Computed values

r2SCAN run on ScZn11Ga (C2/m) finished: unscreened plasma energy of free electrons = 5.65 eV, least unscreened plasma energy over polarisations = 5.08 eV, lowest plasmon = 12.80 eV, plasmonic quality −ε1/ε2 at 633 nm = 0.00, sunlight absorbed by an opaque piece = 32 %, daylight through a 10 nm film = 9 %
r2SCAN run on YNiSn4 (Cmmm) finished: unscreened plasma energy of free electrons = 4.16 eV, least unscreened plasma energy over polarisations = 2.34 eV, lowest plasmon = 14.19 eV, plasmonic quality −ε1/ε2 at 633 nm = 0.24, sunlight absorbed by an opaque piece = 36 %, daylight through a 10 nm film = 20 %
r2SCAN run on NbSiAs (P4/nmm) finished: unscreened plasma energy of free electrons = 2.26 eV, least unscreened plasma energy over polarisations = 2.17 eV, lowest plasmon = 20.55 eV, sunlight absorbed by an opaque piece = 51 %, daylight through a 10 nm film = 20 %, width of hyperbolic range = 0.00 eV
r2SCAN run on Ti5In2C3 (R-3m) finished: unscreened plasma energy of free electrons = 3.38 eV, least unscreened plasma energy over polarisations = 1.47 eV, lowest plasmon = 15.72 eV, sunlight absorbed by an opaque piece = 48 %, daylight through a 10 nm film = 24 %, width of hyperbolic range = 0.00 eV
r2SCAN run on SrMgPd2In4 (Amm2) finished: unscreened plasma energy of free electrons = 4.65 eV, least unscreened plasma energy over polarisations = 4.12 eV, lowest plasmon = 11.40 eV, plasmonic quality −ε1/ε2 at 633 nm = 0.42, sunlight absorbed by an opaque piece = 35 %, daylight through a 10 nm film = 25 %
r2SCAN run on NiZn15 (P-6m2) finished: unscreened plasma energy of free electrons = 6.81 eV, lowest plasmon = 13.66 eV, plasmonic quality −ε1/ε2 at 633 nm = 0.30, sunlight absorbed by an opaque piece = 28 %, daylight through a 10 nm film = 9 %, width of hyperbolic range = 0.00 eV
r2SCAN run on IrPdZnSn (I-4m2) finished: unscreened plasma energy of free electrons = 6.28 eV, least unscreened plasma energy over polarisations = 5.08 eV, lowest plasmon = 15.70 eV, plasmonic quality −ε1/ε2 at 633 nm = 0.08, sunlight absorbed by an opaque piece = 40 %, daylight through a 10 nm film = 33 %
r2SCAN run on Ta5W (Cmmm) finished: unscreened plasma energy of free electrons = 7.11 eV, least unscreened plasma energy over polarisations = 6.45 eV, lowest plasmon = 22.74 eV, plasmonic quality −ε1/ε2 at 633 nm = 0.11, sunlight absorbed by an opaque piece = 34 %, daylight through a 10 nm film = 33 %
r2SCAN run on Ta3Au (P4/mmm) finished: unscreened plasma energy of free electrons = 4.91 eV, lowest plasmon = 20.16 eV, plasmonic quality −ε1/ε2 at 633 nm = 0.31, sunlight absorbed by an opaque piece = 38 %, daylight through a 10 nm film = 26 %, width of hyperbolic range = 0.00 eV
r2SCAN run on Ca3Mg2Ag7 (R-3m) finished: unscreened plasma energy of free electrons = 5.26 eV, least unscreened plasma energy over polarisations = 4.77 eV, lowest plasmon = 3.74 eV, width of clear window above plasmon = 0.00 eV, plasmonic quality −ε1/ε2 at 633 nm = 3.0, sunlight absorbed by an opaque piece = 16 %
r2SCAN run on YMgGaSn (Pmmm) finished: unscreened plasma energy of free electrons = 5.90 eV, least unscreened plasma energy over polarisations = 5.75 eV, lowest plasmon = 13.68 eV, plasmonic quality −ε1/ε2 at 633 nm = 0.43, sunlight absorbed by an opaque piece = 33 %, daylight through a 10 nm film = 21 %
r2SCAN run on YPd3Zn2 (P63/mmc) finished: unscreened plasma energy of free electrons = 5.15 eV, least unscreened plasma energy over polarisations = 4.30 eV, lowest plasmon = 11.76 eV, plasmonic quality −ε1/ε2 at 633 nm = 0.59, sunlight absorbed by an opaque piece = 35 %, daylight through a 10 nm film = 39 %
r2SCAN run on Ba2Ag4Ga3Ge (P-4m2) finished: unscreened plasma energy of free electrons = 3.89 eV, least unscreened plasma energy over polarisations = 2.57 eV, lowest plasmon = 10.58 eV, plasmonic quality −ε1/ε2 at 633 nm = 0.64, sunlight absorbed by an opaque piece = 34 %, daylight through a 10 nm film = 29 %
r2SCAN run on P (elemental phosphorus) (Imma) finished: unscreened plasma energy of free electrons = 4.18 eV, least unscreened plasma energy over polarisations = 2.11 eV, sunlight absorbed by an opaque piece = 38 %, daylight through a 10 nm film = 14 %, width of hyperbolic range = 0.32 eV, mean interband ε2 from 800 to 2500 nm = 43
r2SCAN run on CaYbC2Br (P-1) finished: unscreened plasma energy of free electrons = 2.40 eV, least unscreened plasma energy over polarisations = 0.89 eV, lowest plasmon = 2.31 eV, width of clear window above plasmon = 0.00 eV, sunlight absorbed by an opaque piece = 66 %, daylight through a 10 nm film = 81 %
r2SCAN run on ScPdAl (Pnma) finished: unscreened plasma energy of free electrons = 3.76 eV, least unscreened plasma energy over polarisations = 2.81 eV, lowest plasmon = 13.63 eV, plasmonic quality −ε1/ε2 at 633 nm = 0.10, sunlight absorbed by an opaque piece = 40 %, daylight through a 10 nm film = 24 %
r2SCAN run on Pd2ZrGe (Cmcm) finished: unscreened plasma energy of free electrons = 3.97 eV, least unscreened plasma energy over polarisations = 3.22 eV, lowest plasmon = 16.41 eV, sunlight absorbed by an opaque piece = 46 %, daylight through a 10 nm film = 21 %, width of hyperbolic range = 0.00 eV
r2SCAN run on Ni5PdS8 (F-43m) finished: unscreened plasma energy of free electrons = 2.87 eV, lowest plasmon = 4.65 eV, width of clear window above plasmon = 0.00 eV, plasmonic quality −ε1/ε2 at 633 nm = 0.44, sunlight absorbed by an opaque piece = 43 %, daylight through a 10 nm film = 33 %
r2SCAN run on MgPd6P (R-3) finished: unscreened plasma energy of free electrons = 5.03 eV, least unscreened plasma energy over polarisations = 4.92 eV, plasmonic quality −ε1/ε2 at 633 nm = 0.30, sunlight absorbed by an opaque piece = 40 %, daylight through a 10 nm film = 32 %, width of hyperbolic range = 0.00 eV
r2SCAN run on Nb7Mo5 (Cmmm) finished: unscreened plasma energy of free electrons = 7.42 eV, least unscreened plasma energy over polarisations = 6.60 eV, lowest plasmon = 11.01 eV, plasmonic quality −ε1/ε2 at 633 nm = 0.12, sunlight absorbed by an opaque piece = 32 %, daylight through a 10 nm film = 15 %
r2SCAN run on TiVAl6 (P4/mmm) finished: unscreened plasma energy of free electrons = 2.59 eV, least unscreened plasma energy over polarisations = 2.21 eV, lowest plasmon = 16.95 eV, sunlight absorbed by an opaque piece = 47 %, daylight through a 10 nm film = 14 %, width of hyperbolic range = 0.00 eV
r2SCAN run on YPd7Si2 (I4/mmm) finished: unscreened plasma energy of free electrons = 4.20 eV, least unscreened plasma energy over polarisations = 3.96 eV, sunlight absorbed by an opaque piece = 45 %, daylight through a 10 nm film = 20 %, width of hyperbolic range = 0.00 eV, mean interband ε2 from 800 to 2500 nm = 25
r2SCAN run on La2YZnO (P4/mmm) finished: unscreened plasma energy of free electrons = 4.09 eV, least unscreened plasma energy over polarisations = 4.00 eV, lowest plasmon = 8.25 eV, plasmonic quality −ε1/ε2 at 633 nm = 0.29, sunlight absorbed by an opaque piece = 40 %, daylight through a 10 nm film = 25 %
r2SCAN run on CaAu5Ge2 (Immm) finished: unscreened plasma energy of free electrons = 4.94 eV, least unscreened plasma energy over polarisations = 4.85 eV, lowest plasmon = 11.98 eV, plasmonic quality −ε1/ε2 at 633 nm = 0.35, sunlight absorbed by an opaque piece = 38 %, daylight through a 10 nm film = 28 %